In the lab, ZnSiP2 (I-42d) shows a density of 3.39 g/cm³ (X-ray). Calculations on ZnSiP2 (space group P-4m2) with r²SCAN yield a density ρ of 3.42 g cm⁻³, an energy above the convex hull of competing phases of 48 meV/atom and an atomization energy per atom of 3.58 eV/atom.
With r2SCAN+rVV10, we obtain for MgIn5 (space group I4/mcm) a bulk elastic modulus of 44 GPa.